First-principles data

We ran r2SCAN+rVV10 on lanthanum iridium selenide (La6IrSe5) [C2/m, #12] and found that its μ_0M_s is 0.032 T and its degree of spin polarisation at the Fermi energy is -36 %.
We ran r2SCAN on Rh2FeSi [P4/mmm] and found that its μ_0M_s is 0.85 T and its degree of spin polarisation at the Fermi energy is -36 %.
We ran r2SCAN on strontium calcium tantalum oxide (Sr2CaTaO6) [P2_1/c, #14] and found that its μ_0M_s is 0.081 T and its degree of spin polarisation at the Fermi energy is -100 %.
We ran r2SCAN on barium hafnium vanadium sulfide (Ba2HfVS6) [Fm-3m, #225] and found that its μ_0M_s is 0.051 T and its degree of spin polarisation at the Fermi energy is 87 %.
When intermetallic Hf4MnIn3 [P4/mmm, #123] is calculated with r2SCAN, the μ_0M_s is 0.15 T and the degree of spin polarisation at the Fermi energy is 5 %.
When YScNi10 [Pmmm] is calculated with r2SCAN, the μ_0M_s is 0.29 T and the degree of spin polarisation at the Fermi energy is -51 %.
We ran r2SCAN on Ba12Ag5In [Immm] and found that its μ_0M_s is 0.007 T and its degree of spin polarisation at the Fermi energy is -11 %.
When cesium chromium chloride (Cs3Cr2Cl7) [I4/mmm, #139] is calculated with r2SCAN+U+rVV10, the μ_0M_s is 0.28 T and the degree of spin polarisation at the Fermi energy is 100 %.
When intermetallic Ba4PdIn [C2/c, #15] is calculated with r2SCAN, the μ_0M_s is 0.031 T and the degree of spin polarisation at the Fermi energy is 35 %.
We ran r2SCAN on magnesium palladium iridium oxide (MgPdIr2O6) [Cmmm, #65] and found that its μ_0M_s is 0.18 T and its degree of spin polarisation at the Fermi energy is -69 %.
When cesium bismuth copper bromide (CsBiCuBr6) [P1, #1] is calculated with r2SCAN+U+rVV10, the μ_0M_s is 0.039 T.
When thallium silver plutonium sulfide (Tl4AgPu3S8) [R-3m, #166] is calculated with r2SCAN+rVV10, the μ_0M_s is 0.37 T and the degree of spin polarisation at the Fermi energy is 100 %.
When TaNiRhGa [I-4m2] is calculated with r2SCAN, the μ_0M_s is 0.21 T and the degree of spin polarisation at the Fermi energy is -15 %.
When Na2Co(NO3)4 [P2_1/c, #14] is calculated with r2SCAN+U, the μ_0M_s is 0.15 T.
We ran r2SCAN on tantalum cobalt phosphide (Ta2Co3P) [P6_3/mmc, #194] and found that its μ_0M_s is 0.12 T and its degree of spin polarisation at the Fermi energy is 14 %.
We ran r2SCAN on V6NiSb [Pm-3] and found that its μ_0M_s is 0.41 T and its degree of spin polarisation at the Fermi energy is 4 %.